Computed values

Within r2SCAN, Ga2Cu5In [I4/mmm] is found to have a volume of 13.5 Å³/atom.
Within r2SCAN, Cu8Ca2SbAs3 [Amm2] is found to have an average DOS within approximately ±0.4 eV of the Fermi level of 0.216 states/eV per atom and a ΔE_mix vs. P42/mnm CaCu4Sb2 and P42/mnm CaCu4As2 of 9.235 meV/atom.
Within r2SCAN, a (001)-oriented scheelite-type BiLiF4 surface (d_slab = 11.2 Å) is found to have a surface formation energy of 0.62 J m⁻².
The (100) surface of Ni5Ge [Cmmm] (3.5 Å film) was studied in r2SCAN, where its net magnetization equals 0.43 μB/atom.
A neutral In-on-Sc antisite in Sc3FeIn3Ge2 [P31m] (27-atom cell) was studied in vdW-DF2, where its average DOS within approximately ±0.4 eV of the Fermi level equals 0.491 states/eV per atom.
Al2MoTa2W3 [Pm] was studied in PET-OMAD-S (machine-learned potential), where its shear modulus (VRH average) equals 106.4 GPa, its Hill Young's modulus EH equals 274.2 GPa, its frequency of the highest optical mode at Γ in the computed cell equals 332.6 cm^-1, its ΔE_mix vs. Pmm2 W3Mo3Al2 and Pmm2 W3Ta3Al2 equals -13.10 meV/atom, its ν_VRH equals 0.288 and its isotropic aggregate VP equals 5.046 km/s.
Within r2SCAN+SOC, a gold atom occupying a platinum lattice site (AuPt) (site 3 of 4) in NiPt4Fe4Mn [P4mm] (doped with 25% gold) (remark: not the ground state) is found to have an average DOS within approximately ±0.4 eV of the Fermi level of 0.646 states/eV per atom, a total spin magnetic moment of the cell of 18.34 μ_B, a largest single-site spin moment (m_max) of 3.865 μ_B and a largest absolute orbital contribution to an atom's magnetic moment of 0.060 μ_B.
A free-standing 2D crystal of Pt2TaSSe5 [Cm] (2 monolayers) was studied in SG4 (remark: doubtful), where its vacuum work function equals 4.26 eV.
Within PBEsol, a silver atom occupying a gold lattice site (AgAu) (site 2 of 3) in Al3ZnAu4Sr2 [P-4m2] (doped with 12.5% silver) is found to have an average DOS within approximately ±0.4 eV of the Fermi level of 0.517 states/eV per atom.
Within r2SCAN, a silicon atom occupying a gallium lattice site (SiGa) (next to 1 Au and 2 Ga) in Ga4Au2Sc3 [C2/m] (1 out of 16) is found to have a substitution energy E_sub of 0.27 eV.
Ti5Pd [P4/mmm] was studied in HSE12s, where its average DOS within approximately ±0.2 eV of the Fermi level equals 0.720 states/eV per atom.
a (010)-oriented Ga2In3P3Sb2 surface [Cm] (d_slab = 4.2 Å) was studied in HISS, where its IP equals 5.80 eV.
In2Y4O [P21/m] was studied in SevenNet-l3i5 (machine-learned potential), where its volume equals 26.9 Å³/atom.
Within HSE06, a (010)-oriented La6PAs5 surface [C2/m] (d_slab = 19.4 Å) is found to have an average DOS within approximately ±0.2 eV of the Fermi level of 0.092 states/eV per atom.
Within r2SCAN, a (0001)-oriented GaZn2Rh surface [P63/mmc] (d_slab = 11.9 Å) (remark: doubtful) is found to have a vacuum work function of 4.24 eV.
A lead atom occupying an aluminum lattice site (PbAl) (next to 7 Al, 6 Fe and 1 La) in Al7Fe5La [C2] (1 out of 14) was studied in PBEsol, where its lattice parameter a equals 10.11 Å, its b lattice parameter equals 8.723 Å, its unit cell dimension c equals 5.024 Å, its average distance from the impurity site to the 14 nearest atoms equals 2.914 Å and its ΔV_atom/V_atom equals 2.700 %.
Within SevenNet-l3i5 (machine-learned potential), VAg2BaSe4 [I222] is found to have a volume of 27.5 Å³/atom.
The (10-11) surface of hexagonal diamond Si [P63/mmc] (7.3 Å film, hydrogen-capped) was studied in PBEsol, where its CBM depth below vacuum equals 3.76 eV.
A zirconium atom occupying a tungsten lattice site (Zr(W)) (next to 8 W) in W5V3 [Im-3m] (1 out of 20) was studied in r2SCAN-L (remark: doubtful: it includes the strain energy of another functional's geometry), where its substitution energy E_sub equals 1.54 eV.
a (001)-oriented Pb8Te surface [I4/mmm] (d_slab = 10.0 Å) was studied in r2SCAN, where its vacuum work function equals 3.86 eV.
Within WC, a neutral vacant magnesium site (VMg) (next to 8 Mg, 2 Sc and 2 Zr) in Zr2ScMg3 [C2/m] (36-atom supercell) is found to have an average DOS within approximately ±0.4 eV of the Fermi level of 0.968 states/eV per atom.
a (311)-oriented L12 PtFe3 surface [Pm-3m] (d_slab = 4.4 Å) was studied in HSE06, where its net magnetization equals 2.50 μB/atom.
A gallium atom occupying a boron lattice site (GaB) in IrCa2B [R3m] (1 out of 13) was studied in BEEF-vdW, where its average DOS within approximately ±0.4 eV of the Fermi level equals 0.582 states/eV per atom.
Within rVV10, a sheet of PbMn2Br6 [C2/m] (2 layers) is found to have a net magnetization of 1.11 μB/atom.